DFT results

| Compound | Space group | System | Method | Remark | ΔEf [eV] |
|---|---|---|---|---|---|
| TiCo | Pm-3m | neutral Ti monovacancy (V_Ti), reconstructed, with one Co atom moved from its own site to a site of Ti, removed Ti referred to the pure element | r²SCAN | not checked against measurements; run without spin, though r2SCAN and PBEsol would make the crystal ferromagnetic; the whole cell distorts around the lone vacancy, so it may depend much on the cell's size | 1.1 |